Formula & Space group & Functional & Calculated onset above band gap [eV] & Onset of direct absorption at 10 per μm [eV] & Direct absorption at 589 nm [per μm] & Efficiency of an ideal solar cell 0.5 μm thick by direct absorption [%] \\
\hline
LaMnOSb & P4/nmm, no. 129 & r2SCAN shifted to the HSE06 gap & 0.23 & 2.35 & 4.6 & 25.8 \\
AsCr$_2$S$_6$Tl$_2$ & C2/m, no. 12 & r2SCAN shifted to the HSE06 gap & 0.17 & 2.01 & 15 & 24.1 \\
Br$_4$Cl$_3$Cs$_3$Pb$_2$ & Imm2, no. 44 & r2SCAN+rVV10 shifted to the HSE06 gap & 0.00 & 3.52 & 0.00 & 7.9 \\
AgCuO$_4$Pb & Imma, no. 74 & r2SCAN shifted to the HSE06 gap & 0.53 & 1.43 & 28 & 17.1 \\
BiLa$_2$O$_6$Rh & P2$_1$/c, no. 14 & r2SCAN shifted to the HSE06 gap + SOC & 0.23 & 2.79 & 0.00 & 9.2 \\
BaCaMgSb2 & Cmc21 & r2SCAN+rVV10 shifted to the HSE06 gap & 0.83 & 2.15 & 7.3 & 13.5 \\
Ge$_3$La$_6$S$_{14}$ & P3, no. 143 & r2SCAN shifted to the HSE06 gap & 0.31 & 3.06 & 0.00 & 13.7 \\
Bi$_3$I$_4$LaO$_4$ & Amm2, no. 38 & r2SCAN shifted to the HSE06 gap + SOC & 0.14 & 2.83 & 1.1 & 19.7 \\